RPA@PBEsol run on CoNiMn2 [P4/mmm] (remark: doubtful: it includes the strain energy of another functional's geometry) finished: energy relative to the composition-weighted average of NiMn and CoMn in their Pm-3m forms = -31.28 meV atom⁻¹